We ran r²SCAN ΔSCF on r²SCAN+rVV10 geometries on an F atom (in F4W; bonded to W; one of 3 alike) of the adsorbed product of the step WF5* → WF4* + F* (earlier: WF6 dissociates at its bond to F) on pristine wurtzite ZnO(10-10) (coverage 0.75 per nm²) (remark: its lab check passed, but had no case like this; the product may have lower forms; less sure, as electrons probably drifted into a level that the hole pulls down) and found that its E<sub>B</sub>(F 1s) (adsorbate-free surface E<sub>vac</sub> = 0, calibrated to one experimental line) is 690.52 eV.

We ran HSE06 hybrid DFT on zirconium replacing yttrium adjacent to the oxygen self-interstitial in C-type Y<sub>2</sub>O<sub>3</sub> (in its lowest form at each charge) (remark: not checked against measurements) and found that its defect level E(+1/-1) − E<sub>v</sub>, hydrostatic strain with ΔV/V₀ = -1.5% is 1.839 eV, its defect level E(+1/-1) − E<sub>v</sub>, hydrostatic strain with ΔV/V₀ = +1.5% is 1.834 eV, its defect level (+1/-1) above E<sub>v</sub> with -2% biaxial strain in the (001) plane, in the energetically preferred orientation is 1.855 eV, its defect level (+1/-1) above E<sub>v</sub> with +2% biaxial strain in the (001) plane, in the energetically preferred orientation is 1.822 eV, its ε(+1/-1) − E<sub>VBM</sub> for the lowest-energy orientation under [110] uniaxial stress at -1% strain is 1.842 eV and its ε(+1/-1) − E<sub>VBM</sub> for the lowest-energy orientation under [110] uniaxial stress at +1% strain is 1.846 eV.

When thermal-mode ALD W on W(110) (precursor: WO<sub>2</sub>Cl<sub>2</sub>, co-reactant: Si<sub>2</sub>H<sub>6</sub>) (doses: 10 Pa for 2 s then 100 Pa for 10 s, with 5 s purges) is calculated with a mean-field microkinetic model on r²SCAN+rVV10//rev-vdW-DF2 (worse than guessing on published processes) (remark: this model missed its lab check; some by-products' volatility is assumed; saturation is unsure, as dense layers rebuild the surface; no growth of W, with solid SiO2 favoured; that may be false, as this functional puts deposition too far uphill), the net W atom uptake per ALD cycle at 100 °C is 0.00 atoms/nm², the net W atom uptake per ALD cycle at 200 °C is 0.00 atoms/nm², the net W atom uptake per ALD cycle at 300 °C is 0.00 atoms/nm² and the net W atom uptake per ALD cycle at 400 °C is 0.00 atoms/nm².

When inward diffusion of B at the Si-terminated MnP-type RhSi(011) surface (axes b < a < c, 1.3 B atoms/nm², from its most stable site up to 2.15 Å deep to that 2.15 to 4.3 Å deep) is calculated with BEEF-vdW + harmonic transition-state theory on rescaled rev-vdW-DF2 geometries and vibrations (remark: not checked against measurements; metastable, as a structure with a displaced host atom lies lower), the log10 k (k in s⁻¹) at 200 °C is -1.6, the log10 k (k in s⁻¹) at 300 °C is 0.9 and the log10 k (k in s⁻¹) at 400 °C is 2.7.

We ran harmonic transition-state theory on r²SCAN+rVV10//rev-vdW-DF2 on the reaction Si2H6* → 2 SiH3* on Si-terminated IrSi(011) (axes b < a < c) precovered with 4.4 PF3 per nm² (1.57 nm² cell) (remark: the same calculation in rev-vdW-DF2 missed its lab check on clean surfaces' barriers; only an estimate, as no saddle converged; further bonds break past the saddle) and found that its log10 of the forward rate constant in s⁻¹ at 200 °C is -2.0, its log10 of the forward rate constant in s⁻¹ at 300 °C is 0.1, its log10 of the forward rate constant in s⁻¹ at 400 °C is 1.7 and its log10 γ (reaction probability per gas-phase collision with the surface, no blocking by the layer, 300 °C) is -12.3.

We ran CCSD(T)//ωB97X-D3(BJ) on the gas-phase dissociative electron attachment e⁻ + TaF5(AsH3) → TaF5⁻ + AsH3 (remark: not checked against measurements) and found that its thermodynamic threshold (T = 0 K) is -0.71 eV.

When the band of the Ge-S stretch of SH bonded to Ge and Hf (one mode per cell) at the reacting site after the step S-H* + HfCl4 → S-HfCl3* + HCl on (SH + H)/Ge(100)-(2×1) with one pair on every dimer and all pairs oriented alike along the row (1.3 nm² cell) is calculated with GGA-PBEsol (remark: the product may have lower forms), the average length of the bonds undergoing the stretching vibration is 2.333 Å.

We ran r2SCAN meta-GGA on molybdenum diffusion via vacancies in Ir1 O2 in P4<sub>2</sub>/mnm (on Ir's site, paired with a vacancy of Ir) and found that its q<sub>Bader</sub>(Mo) at the transition state is 2.71 e, its Mo magnetic moment at the saddle point is 0.01 μ_B, its relaxation volume at the saddle point is 5.2 Å³ and its shortest Mo–O separation in the transition-state geometry is 1.77 Å.

We ran optB88-vdW//rev-vdW-DF2 on the surface reaction of adsorbed Si<sub>3</sub>H<sub>8</sub> with adsorbed Cl, giving adsorbed SiH<sub>3</sub>SiH<sub>2</sub>SiH<sub>2</sub> and HCl, on the mixed Ni/Si-terminated (010) face of NiSi with axes ordered b < a < c (remark: not checked against measurements; an adsorbate has partly split) and found that its Δ<sub>r</sub>E for separately adsorbed species is 0.63 eV.

We ran HSE06 ΔSCF on r²SCAN+rVV10 geometries on a C atom (in C6H19HfN4; bonded to 3 H and N; one of 2 alike) of the adsorbed product of the step N-Hf(NEtMe)3* + N2H4 → N-Hf(NEtMe)2(NHNH2)* + HNEtMe (earlier: Hf(NEtMe)4 binds at N-H and loses NEtMe as HNEtMe) on β-Si<sub>3</sub>N<sub>4</sub>(0001) surface with 6.0 NH<sub>2</sub> and 6.0 NH groups per nm² (coverage 0.67 per nm²) (remark: not checked against measurements; the product may have lower forms) and found that its carbon 1s core-electron binding-energy shift relative to C bonded to 3 H and N in gaseous Hf(NEtMe)4, averaged over 4 such atoms is -1.45 eV.

We ran rev-vdW-DF2 on Cu substituting for one Ti atom at a depth of 5.1 Å in Si/Ti-terminated TiSi(210) (axes b < c < a) (remark: this method missed its lab check on pure metals) and found that its substitution energy E<sub>sub</sub> (Cu on the Ti site, elemental solid reference states) is 2.86 eV.

When Ba:Hf<sub>0.25</sub>Zr<sub>0.75</sub>O<sub>2</sub> in the antipolar Pbca phase, 6.25 cation% Ba, with compensating V_O on 3.12% of O sites (stress-free, one quasi-random Zr23Hf7Ba2O62 cell) is calculated with HSE06 on r²SCAN+rVV10 geometries (remark: not checked against measurements), the energy above the polar orthorhombic phase (Pca2_1) is -19.4 meV per formula unit.

We ran r²SCAN-D4//ωB97X-D3(BJ) on the gas-phase oxidative addition Ir(MeCp) + GeH4 → IrH(GeH3)(MeCp) (remark: the same calculation in ωB97M-V missed its lab check on transition metals' reaction enthalpies; strong spin-orbit coupling is left out) and found that its enthalpy of reaction at 298 K is -307.9 kJ/mol.

When one He atom in amorphous Sc2O3 (at one cell's lowest site, centred 2.19 Å from the nearest atom of the undisturbed glass, closest contact He to O 2.31 Å) is calculated with r²SCAN on r²SCAN+rVV10 geometries (remark: not checked against measurements; a learned potential made the glass), the insertion energy (from the gas phase, negative when bound) is 0.68 eV.

We ran r2SCAN meta-GGA on an O atom (bonded to 1 In and 2 Ga at 1.85 to 2.10 Å) in amorphous indium-gallium oxide (1:2 In:Ga) (defect-free, quenched sample 6) (remark: such values missed their lab check; a learned potential made the glass) and found that its ¹⁷O C_Q is 4.08 MHz and its electric field gradient asymmetry parameter is 0.41.

When polar orthorhombic Hf<sub>0.5</sub>Zr<sub>0.5</sub>O<sub>2</sub> (space group Pca2₁) ((011) film at +2% biaxial strain, one quasi-random Hf16Zr16O64 cell, uniform polarization reversal through the tetragonal structure) is calculated with DFT-LDA (remark: the same calculation in r2SCAN+rVV10 missed its lab check; the tetragonal structure is distorted; real films switch at far lower fields), the E<sub>c</sub> (intrinsic, max. path slope, forward) is 14.7 MV/cm and the E<sub>c</sub>,int from the path's maximum slope, backward direction is 14.2 MV/cm.

When cleavage of the SiF<sub>2</sub>-Si back bond (the Si-Si bond) by water with H<sub>3</sub>PO<sub>4</sub> as helper on an edge of a ten-atom Si cluster capped with H, representing a Si(100) face, in aqueous solution (3 further explicit waters, etchant at 1 mol/L, associative path) is calculated with PBE0-D3(BJ)/SMD//B3LYP-D4 (remark: this method missed its lab check; the change with temperature is unreliable), the log10 of the pseudo-first-order Eyring rate constant per bond in s⁻¹ at 80 °C and 1 mol/L etchant is -0.8 and the log10 of the pseudo-first-order Eyring rate constant per bond in s⁻¹ at 160 °C and 1 mol/L etchant is -0.3.

When a Ta atom (in a molecule with no bond to the surface; bonded to 5 N) of intact adsorbed Ta(NMe2)5 on dimerized Si(100) (2×1) with a monolayer of H, one on each dimer atom (coverage 0.85 per nm²) is calculated with HSE06 ΔSCF on r²SCAN+rVV10 geometries (remark: not checked against measurements; less sure for a transition metal in a compound), the Ta 4f7/2 binding energy shift with respect to the Ta atom bonded to 5 N in Ta(NMe2)5 vapour is -0.72 eV.

We ran r2SCAN meta-GGA on beryllium replacing silicon adjacent to fluorine replacing carbon in 4H-SiC in P6<sub>3</sub>mc (4H polytype, charge +1, on the C site with 4 Si at 1.89 Å and the Si site with 4 C at 1.89 to 1.90 Å) (remark: such values missed their lab check) and found that its initial-state contribution to the C 1s XPS binding-energy shift from the pristine crystal, averaged over 2 atoms 3.4 Å from the defect centre is 0.74 eV, its initial-state contribution to the Si 2p XPS binding-energy shift from the pristine crystal, averaged over 2 atoms 3.5 Å from the defect centre is 0.00 eV, its initial-state contribution to the Si 2p XPS binding-energy shift from the pristine crystal, averaged over 2 atoms 3.8 Å from the defect centre is 0.04 eV, its initial-state contribution to the C 1s XPS binding-energy shift from the pristine crystal, averaged over 2 atoms 3.9 Å from the defect centre is 0.67 eV and its initial-state C 1s BE shift vs. pristine bulk (one atom, 4.0 Å from defect center) is 0.81 eV.

We ran HSE06 hybrid DFT on Ga-vacancy defect near the interface of a pseudomorphically strained Al<sub>0.25</sub>Ga<sub>0.75</sub>N epilayer on GaN(0001) (1.0 Å into the Al0.25Ga0.75N from interface 2, the N face, (000-1), of GaN against Al0.25Ga0.75N, at a site bonded to 4 N) (remark: one site in one model; this method missed its lab check) and found that its Fermi contact coupling of 14N at the atom carrying the most spin, charge state 0 is 11.7 MHz.

When P-4m2 Si<sub>3</sub>Ge with 1.9×10²⁰ Sb atoms/cm³ occupying 0.521% of the Si positions (ordered alloy, periodic array of neutral dopants, site beside 2 Si and 2 Ge, at the undoped r2SCAN lattice, site symmetry mm2, no spin-orbit coupling) is calculated with TASK on r²SCAN geometries (remark: the same calculation in HSE06 missed its lab check; another form is close in energy, and other methods may prefer it), the m*<sub>opt</sub> (undoped host, rigid bands, same electron concentration) is 0.446 mₑ and the unscreened plasma energy E<sub>p</sub> for an equal density of conduction electrons in the frozen band structure of the undoped crystal is 0.763 eV.

When the reactant complex of the gas-phase protolysis Sc(Me-amd)Cp2 + N2H4 → Sc(NH2NH)Cp2 + HMe-amd (singlet; HMe-amd: N,N'-dimethylacetamidine, Me-amd: N,N'-dimethylacetamidinate) is calculated with ωB97X-D3(BJ), the S − ΣS(free reactants) at 298 K, 1 bar is -184.5 J/(mol K) and the net charge of the first reactant fragment from Hirshfeld population analysis is -0.18 e.

We ran r²SCAN+rVV10 on the reaction Zn-O + HCl → Zn-Cl + H-O of one molecule with one Zn-O bond in Zn<sub>2</sub>SiO<sub>4</sub> glass (at one 1.87 Å bond picked as typical, with the attacked Zn bonded to 4 O, and the leaving O to 1 Si and 2 Zn at angles of 111° and 127° to the bond, before the molecule comes) (remark: a learned potential made the glass) and found that its q<sub>Bader</sub>(attacked Zn) is 1.36 e and its Bader charge q(O) of the leaving atom is -1.45 e.

We ran rev-vdW-DF2 on CH<sub>3</sub>CCH on the (001) face of Al/Cu-terminated η2-CuAl in the b < c < a setting and found that its shortest C–Al bond length between adsorbate and surface is 1.99 Å, its longest C–H bond in the adsorbed species is 1.11 Å and its max. C-C bond length (adsorbate) is 1.51 Å.

When Mn on Zr's site in monoclinic ZrO2 in P21/c (charge 0, spin 3/2, about C1 symmetry, nucleus: Zr with 7 O at 2.06 to 2.28 Å, 3.3 Å from the atom with the most spin) is calculated with PBEsol on HSE06 geometries, the net unpaired spin inside the atomic Voronoi polyhedron is 0.008 electrons.

We ran RPBE//r²SCAN+rVV10 on the reaction O-Co(C5H5)* + H2 → O-CoH* + CpH (co-reactant's ligand exchange; following O-H* + CoCp2 → O-Co(C5H5)* + CpH; the grafted Co is bonded to one O and one OH of the surface) on α-cristobalite SiO<sub>2</sub>(101) with 4.9 Q3 silanols (single Si-OH) per nm² (1.63 nm² cell) (remark: not checked against measurements; the reference surface isn't in its lowest form) and found that its desorption energy of the gas-phase product is 0.80 eV.

When an As dangling bond (backed by one As, one Ga and one In) with added S near the interface of Al<sub>2</sub>O<sub>3</sub> on As-terminated In<sub>0.5</sub>Ga<sub>0.5</sub>As(001) (0.9 Å into the In0.5Ga0.5As from interface 1, the upper As-terminated (001) face of In0.5Ga0.5As against Al2O3) is calculated with HSE06 hybrid DFT (remark: one site in one model; the carrier is trapped on other atoms nearby; the site was built around H, so may be tight; a lower structure may be missing; the passivant also bonds to other atoms; not checked against measurements), the binding energy relative to an isolated S atom (positive if bound) with the Fermi level at the valence band maximum of In<sub>0.5</sub>Ga<sub>0.5</sub>As is 3.66 eV.

We ran HSE06-D3(BJ)//r²SCAN+rVV10 on the etch step *AsH2 + *AsH → *As + AsH3(g) (AsH3 forming from AsH2 and a neighbouring AsH; once the site has reacted with 3 HCl) on clean GaAs(110) (1.35 nm² cell) (remark: not checked against measurements; the initial surface may have a lower form) and found that its activation energy is 1.74 eV.

When nitrogen replacing oxygen adjacent to a vacant magnesium site in rocksalt MgO (charge +1, spin 1, about Cs symmetry) is calculated with r²SCAN on HSE06 geometries (remark: such values missed their lab check; not corrected for spin contamination), the electron spin dipole-dipole part of the fine-structure parameter D is 41154 MHz and the absolute value of the rhombic ZFS parameter E (spin-spin part) is 211 MHz.

We ran rev-vdW-DF2 on r²SCAN+rVV10 geometries on the reaction Si-Si + CH3OH → Si-OCH3 + H-Si of one molecule with one Si-Si bond in hydrogenated amorphous Si network (H<sub>12</sub>Si<sub>108</sub>) in which 10% of the atoms are H (at one 2.45 Å bond picked for a low transition state, with the attacked Si bonded to 1 H and 3 Si, and the leaving Si to 4 Si at angles of 109°, 119° and 122° to the bond) (remark: barely checked against measurements; a learned potential made the glass; some cells of the glass have a lower form; probably about 0.2 eV too low, to judge by coupled cluster on molecules) and found that its transition state energy E<sub>TS</sub> (referenced to the free gas and pristine glass) is 0.71 eV.

When cadmium replacing titanium in N1 Ti2 in P4<sub>2</sub>/mnm (rich limits set by the pure elements or spontaneous vacancies, ignoring other compounds) is calculated with RPBE on r²SCAN geometries (remark: not checked against measurements), the solution energy of Cd under Ti-rich conditions, relative to bulk Cd is 4.02 eV and the solution energy of Cd under N-rich conditions, relative to bulk Cd is 2.24 eV.

When an O vacancy with added S near the interface of HfO2/SiO2 on Si0.75Ge0.25(001) strained to Si (0.1 Å into the amorphous SiO2 from interface 1, the upper (001) face of Si0.75Ge0.25 against SiO2) is calculated with HSE06 hybrid DFT (remark: one site in one model; the defect moves or rebonds away from this site; this method missed its lab check), the Fermi contact coupling of 29Si at the atom carrying the most spin, charge state +1 is -497.0 MHz.